Simulation summary

* amorphous Ga-Zn mixed oxide with a molar Ga-to-Zn ratio of 2:1, Ga atom (bonded to 4 O at 1.82 to 1.92 Å), pristine, quenched model 3: HSE06 on r²SCAN geometries (remark: such values missed their lab check; a learned potential made the glass) ⁷¹Ga quadrupolar coupling constant C_Q 22.1 MHz
* amorphous In-Zn mixed oxide with a molar In-to-Zn ratio of 1:5, Zn atom (neighbours O at 1.90, 1.92, 1.95 and 2.33 Å; nearest metal Zn at 2.81 Å; 2.64 Å from the defect) at an O vacancy (charge +2; the missing O was bonded to 2 In and 2 Zn; nearest metals In at 2.4 Å, In at 2.5 Å, Zn at 2.6 Å, Zn at 2.6 Å and Zn at 3.4 Å): r²SCAN (remark: such values missed their lab check; a learned potential made the glass) ⁶⁷Zn quadrupolar coupling constant C_Q 38.3 MHz, EFG tensor asymmetry 0.53
* gas-phase insertion WH2Cp2 + SiF2 → WH(SiHF2)Cp2: ωB97M-V//ωB97X-D3(BJ) Eckart tunneling correction factor for the highest transition state at 100 °C 1.5, Eckart tunneling correction factor for the highest transition state at 200 °C 1.3, Eckart tunneling correction factor for the highest transition state at 300 °C 1.2, Eckart tunneling correction factor for the highest transition state at 400 °C 1.1
* Ta(NMe2)5 adsorbed on bare Cu(100), undissociated, 0.99 molecules/nm²: vdW-DF2 (remark: the same calculation in r2SCAN+rVV10 missed its lab check) E_ads (negative for stable adsorption) -0.90 eV
* zinc monoxide, Zn-site Cu paired with a vacant Zn site, total magnetic moment 2 μB for q = -1 and 1 μB for q = -2, metastable configuration at q = -1: HSE (remark: the carrier changes its orbital on the way; such barriers missed their lab check, and real ones can be far lower) classical electron capture barrier at charge -1 from the configuration coordinate diagram 0.17 eV, Marcus barrier for electron capture in charge state -1 0.24 eV, Marcus barrier height for hole trapping at the defect with charge -2 0.10 eV
* freestanding monolayer h-BN with Ru substituted at the B site: rev-vdW-DF2 (remark: the conduction band edge is a weakly bound state; such values missed their lab check) (0/+) defect level below the bottom of the conduction band 4.31 eV, (-/0) defect level below the bottom of the conduction band 1.18 eV
* hafnium zirconate in Pc, #7, Hf-site Ga paired with Zr-site La, polar orthorhombic phase, Hf and Zr in alternate (001) planes, charge -1, spin 1/2, about C1 symmetry, nucleus: O with 2 Zr at 2.04 to 2.17 Å and 1 Hf at 2.13 Å, 2.58 Å from the atom with the most spin: r²SCAN on HSE06 geometries (remark: this charge is never the stable one) ¹⁷O quadrupole coupling constant 0.92 MHz, Voronoi spin population of the atom 0.052 electrons
* monoclinic HfO₂(001) after fluorination, with 7.6 bridging F per nm², recoil ejection of Hf from the surface, kick 25° from the outward normal at a random open azimuth to the Hf atom, which has 4 Hf-O and 2 Hf-F bonds to the surface and lies 1.13 Å below the highest atom, 1.06 nm² cell at 0 K, one trajectory after a recoil of 30.67 eV, the departing fragment being the kicked atoms with any ligands that hung on them, less any that have broken away: r²SCAN molecular dynamics (remark: may be off, as the trajectory didn't conserve energy well) kinetic energy of the leaving fragment in the normal direction, t = 288.87 fs 2.26 eV, kinetic energy of the leaving fragment in the normal direction, t = 322.61 fs 2.68 eV, kinetic energy of the leaving fragment in the normal direction, t = 375.05 fs 0.04 eV